[r2SCAN] tetragonal intermetallic AgIn4Sn4 (space group I-42m, tetragonal): bulk modulus = 50 GPa
[r2SCAN] tetragonal intermetallic Zr2IrGa8 (space group P4/mmm, tetragonal): real part ε1 of the complex permittivity for 633 nm light = -1.2, ε2 at 633 nm = 20
[r2SCAN+rVV10] rhombohedral cesium neptunium tin sulfide Cs3Np3SnS8 (space group R-3m, rhombohedral): per-atom electron population of the occupied Cs(5p) states = 6.0, DOS-weighted average of E − EF over occupied Cs 5p states = -9.43 eV, per-atom electron population of the occupied Np(6d) states = 2.0, per-atom electron population of the occupied Np(5f) states = 4.1, DOS-weighted average of E − EF over occupied Np 5f states = -0.93 eV, per-atom electron population of the occupied Sn(5s) states = 1.5
[r2SCAN+U] LiCo2O4 (space group P2/m): V/N = 9.3 Å3/atom
[r2SCAN+rVV10] monoclinic Ba2(H2PO3)2(C2O4) (space group C2/c, monoclinic): electron effective mass for density of states calculations = 4.0 mₑ, 300 K effective density of conduction-band states NC = 2e+20 cm^-3, gap to the next-higher conduction band = 0.05 eV, valence-band hole effective mass = 7.0 mₑ, valence band DOS mass = 9.8 mₑ, VB effective density of states at room temperature = 7.7e+20 cm^-3
[r2SCAN] TaNiAl (space group Amm2): elastic constant C44 = 114 GPa, elastic constant C55 = 108 GPa, elastic constant C66 = 108 GPa
[r2SCAN] orthorhombic intermetallic Sr2NiIr2 (space group Immm, orthorhombic): Sr-4d N(EF) per eV per Sr atom = 0.15, Ni-3d N(EF) per eV per Ni atom = 0.53, Ir-5d N(EF) per eV per Ir atom = 0.49
[r2SCAN+rVV10] ZrTiSe4 (space group P2/m): rigidity modulus = 25.1 GPa, elastic modulus (E) = 61.2 GPa, Poisson's ratio (μ) = 0.22, crystal density = 5.28 g/cc, K = 30.5 GPa, A^U = 2.9
[r2SCAN+rVV10] Cs3LaTm2Te6 (space group C2/m): electron effective mass at 3° from the normal to the ab plane = 0.60 mₑ, effective electron mass m*e (⊥ to that direction) = 0.45 mₑ
[r2SCAN+rVV10] monoclinic Rb2NaBAs2 (space group C2/m, monoclinic): arsenic 4p band centre (filled states only, valence band top at zero) = -1.70 eV
[r2SCAN] trigonal Rb2SeF6 (space group P-3m1, trigonal): ratio of bulk modulus to shear modulus = 1.92, compressional wave velocity = 3.44 km/s, vt = 1.91 km/s, Debye-averaged speed of sound = 2.12 km/s, θD = 248 K, minimum lattice thermal conductivity = 0.62 W m-1 K-1
[r2SCAN] δ-BiBO: energy separation ΔE to the next valence band = 0.00 eV
[r2SCAN+rVV10] YSnBi2 (space group P4/mmm): λ at the reflectance dip = 460 nm, reflectivity at the dip wavelength = 54 %
[r2SCAN+U shifted to the HSE06 gap] monoclinic SrLaFeRuO6 (space group Pc, monoclinic): n(589 nm) at 22° from c = 0.76, n(589 nm) at 13° from the a axis = 2.35, real part of the refractive index for E ∥ b at 589 nm = 3.14
[r2SCAN+U] triclinic barium indium chromium fluoride BaIn2CrF8 (space group P-1, triclinic): heat of formation = -2.97 eV per atom
[r2SCAN] monoclinic intermetallic Ti8SnBi2 (space group C2/m, monoclinic): per-atom electron population of the occupied Ti(3d) states = 3.0, DOS-weighted average of E − EF over occupied Ti 3d states = -1.29 eV, per-atom electron population of the occupied Sn(5s) states = 1.4, DOS-weighted average of E − EF over occupied Sn 5s states = -8.25 eV, per-atom electron population of the occupied Sn(5p) states = 3.2, DOS-weighted average of E − EF over occupied Sn 5p states = -3.10 eV
[r2SCAN+U] triclinic scandium hafnium vanadium oxide ScHfV2O6 (space group P1, triclinic): heat of formation = -3.18 eV per atom
[r2SCAN+U] Co2V3W(PO4)6 (space group P1): per-atom electron population of the occupied Co(3d) states = 7.1, cobalt 3d band centre (filled states only, valence band top at zero) = -4.37 eV, per-atom electron population of the occupied V(3d) states = 3.0, vanadium 3d band centre (filled states only, valence band top at zero) = -2.43 eV, per-atom electron population of the occupied W(5d) states = 3.3, tungsten 5d band centre (filled states only, valence band top at zero) = -6.03 eV
[HSE06] monoclinic La10Ge3Se7 (space group C2/m, monoclinic): calculated band gap Eg = 0.00 eV
[r2SCAN+rVV10] Rb2CaCuCl5 (space group Cmc21): electron effective mass along the a axis = 0.34 mₑ, electron effective mass along [001] = 0.48 mₑ, electron mass parallel to the b-axis = 0.59 mₑ
[r2SCAN] Ba8Au2In (space group C2/m): net magnetization = 0.00 μ_B/atom
[r2SCAN] tetragonal Fe3Se4 (triiron tetraselenide) (space group I4_1, tetragonal): mh (∥ ab) = 3.0 mₑ, hole mass parallel to the c-axis = 5.3 mₑ
[r2SCAN+rVV10] monoclinic SnNTe (space group P2_1/c, monoclinic): minimum N–N interatomic distance = 1.10 angstrom, distance between the nearest tin and tellurium atoms = 2.90 angstrom
[r2SCAN] monoclinic intermetallic Ag5Zn (space group Cm, monoclinic): reflectivity for light of wavelength 450 nm = 87 %, reflectivity for light of wavelength 550 nm = 90 %, reflectivity for light of wavelength 633 nm = 90 %, reflectivity for light of wavelength 650 nm = 89 %
[r2SCAN] monoclinic calcium platinum germanide Ca3Pt2Ge4 (space group C2/m, monoclinic): DOS at EF = 0.38 per eV per atom
[r2SCAN] cubic intermetallic Ca3Pd4Ga4 (space group I-43m, cubic): V/N = 20.8 Å3/atom
[r2SCAN] monoclinic Y6ZnSe2S3 (space group C2/m, monoclinic): absorptive part of the interband relative permittivity at 0.5 eV = 25, absorptive part of the interband relative permittivity at 0.75 eV = 24, absorptive part of the interband relative permittivity at 1 eV = 25, absorptive part of the interband relative permittivity at 1.25 eV = 20, absorptive part of the interband relative permittivity at 1.5 eV = 15, absorptive part of the interband relative permittivity at 2 eV = 9.3
[r2SCAN+U] cobalt metasilicate orthopyroxene: bulk modulus = 105 GPa
[r2SCAN] rhombohedral LuSF (space group R-3m, rhombohedral): average QTAIM charge of Lu = 2.15 e, average QTAIM charge of S = -1.34 e, average QTAIM charge of F = -0.81 e
[r2SCAN] YZrFe6B4 (space group Pmmm): per-atom electron population of the occupied Y(4d) states = 2.3, DOS-weighted average of E − EF over occupied Y 4d states = -2.89 eV, per-atom electron population of the occupied Zr(4d) states = 3.0, DOS-weighted average of E − EF over occupied Zr 4d states = -2.94 eV, per-atom electron population of the occupied Fe(3d) states = 6.7, DOS-weighted average of E − EF over occupied Fe 3d states = -2.78 eV
[r2SCAN+rVV10] monoclinic Cs6H2ClF3 (space group C2/m, monoclinic): per-atom electron population of the occupied Cs(5p) states = 5.9, cesium 5p band centre (filled states only, valence band top at zero) = -7.97 eV, per-atom electron population of the occupied H(1s) states = 1.6, hydrogen 1s band centre (filled states only, valence band top at zero) = -0.09 eV, per-atom electron population of the occupied Cl(3p) states = 5.8, chlorine 3p band centre (filled states only, valence band top at zero) = -2.49 eV
[r2SCAN] monoclinic intermetallic Sr3Pt4Zn7 (space group C2/m, monoclinic): calculated band gap Eg = 0.00 eV